| formula | symmetry | case | expt. | functional | remark | electron affinity χ [eV] |
|---|---|---|---|---|---|---|
| rhombohedral Al1 Ga3 N2 P2 | #160 | (11-20) face, 3.5 Å thin film | - | DFT-LDA | - | 3.57 |
| Cd3Zn2Se2Te3 | R3m | (11-20) surface, 6.5 Å film | - | DFT (PBEsol) | - | 3.86 |
| rhombohedral Al1 H6 Nd1 | #166 | (11-20) face, 15.7 Å thin film | - | v2-sregTM | doubtful | 4.22 |
| monoclinic Ge1 Si5 | #13 | (010) face, H-terminated 10.9 Å slab | - | BLYP | doubtful: the cell's symmetry or starting geometry may have kept it from a lower structure | 3.39 |
| tetragonal Ac2 H4 S2 Sr1 | #139 | (100) face, 8.3 Å thin film | - | r2SCAN meta-GGA | - | 2.15 |
| Zn2OSe | I-42d | (110) surface, 3.6 Å film | - | SG4 | - | 3.43 |
| CsNiI3 | P63/mmc | (10-10) surface, 20.5 Å film | - | DFT (PBEsol) | not the ground state | 3.96 |
| In3Se2 | Fdd2 | (100) surface, 12.1 Å film | - | r2SCAN meta-GGA | - | 4.61 |
| rhombohedral Bi2 Te3 | #160 | atomically thin sheet, 1 ML | Bi2 Te3 (R-3m): electron affinity 5.2 eV | HLE17 | - | 5.43 |
| monoclinic Ag2 Ga2 S1 Se3 | #5 | (100) face, 10.9 Å thin film | - | rev-vdW-DF2 | - | 4.77 |
| tetragonal Al2 P1 Sb1 | #122 | (110) face, 10.3 Å thin film | - | DFT-LDA | - | 4.71 |
| tetragonal S1 Se4 Sn5 | #139 | (100) face, 8.4 Å thin film | - | r2SCAN meta-GGA | - | 3.77 |
| Hf1 Mo2 O8 | - | neutral oxygen vacancy defect (2-fold site) in a sheet, 33-atom supercell | - | HSE12 | doubtful | 4.95 |
| Ga2SiS | I-42d | (110) surface, 5.9 Å film | - | DFT (PBEsol) | - | 4.93 |
| monoclinic Ba3 Bi4 Sc2 | #12 | (010) face, 4.9 Å thin film | - | DFT (PBEsol) | - | 2.77 |
| epsilon-In<sub>2</sub>S<sub>3</sub> | - | (11-20) face, 9.9 Å thin film | - | DFT (PBEsol) | - | 5.57 |
| GeSiO4 | P-421m | (001) surface, 5.6 Å film | - | DFT (PBEsol) | - | 5.10 |
| tetragonal Bi1 Nb1 O4 | #88 | (001) face, 8.4 Å thin film | - | r2SCAN meta-GGA | - | 4.17 |
| K2CaSn2S4 | C2/m | (010) surface, 8.1 Å film | - | HSE06 hybrid DFT | - | 2.91 |
| Cs2MoOBr5 | I4mm | (100) surface, 7.5 Å film | - | DFT-LDA | - | 4.91 |
| La2OSe2 | Cmc21 | (100) surface, 6.2 Å film | - | HSE06 hybrid DFT | - | 2.25 |
| monoclinic As1 Sc3 Te3 | #11 | (010) face, 3.9 Å thin film | - | MS-PBEl | - | 4.15 |
| In2TeSe | - | neutral Te-on-Se antisite in a sheet, 36-atom cell | - | DFT-LDA | doubtful | 4.78 |
| CdZnGe2O6 | C2/c | (001) surface, 5.3 Å film | - | DFT (PBEsol) | - | 5.98 |
| Sr2CaBN3 | P4/mmm | (110) surface, 5.2 Å film | - | DFT (PBEsol) | - | 1.70 |
| orthorhombic Ca2 Ge1 S4 | #70 | (010) face, 12.1 Å thin film | - | HISS+SOC | - | 3.38 |
| orthorhombic Al3 As2 P1 | #36 | (110) face, 11.9 Å thin film | - | TASK | - | 3.26 |
| As2Se3 | - | sheet | - | DFT-LDA | - | 4.73 |
| monoclinic Al2 S2 Se1 | #12 | atomically thin sheet, 4-layer slab | - | r2SCAN+D4 | - | 3.55 |
| monoclinic As1 Bi3 Se3 | #11 | (010) face, 8.4 Å thin film | - | HSE12s | - | 4.42 |
| orthorhombic Cu1 F3 Na1 | #62 | (100) face, 8.3 Å thin film | - | r2SCAN+D3(BJ) | - | 5.59 |
| monoclinic Pt1 S1 Se1 | #12 | atomically thin sheet, 2-layer slab | - | rVV10 | - | 4.91 |